{"compound": "gaseous PO(OH)2", "system": "name: dihydroxooxophosphorus", "method": "ωB97M-V without VV10//ωB97X-D3(BJ)", "permanent dipole moment [D]": 1.21}
{"compound": "gaseous [BMe2Br]2", "method": "PBE0-D3(BJ)", "permanent dipole moment [D]": 0.08, "orbital energy of the HOMO [eV]": -7.86, "calculated HOMO–LUMO gap [eV]": 6.93, "zero-point vibrational energy (ZPVE) [kJ mol⁻¹]": 408.6, "standard molar entropy at 298 K [J/(mol K)]": 512, "harmonic wavenumber of the strongest infrared band [cm⁻¹]": 1074}
{"compound": "gaseous Cu(Me-amd)", "system": "Me-amd: N,N'-dimethylacetamidinate", "method": "ωB97X-D3(BJ)", "total dipole moment [D]": 0.59}
{"compound": "gaseous MoH2Cl2", "system": "name: dichlorodihydridomolybdenum", "method": "ωB97M-V without VV10//ωB97X-D3(BJ)", "permanent dipole moment [D]": 0.32}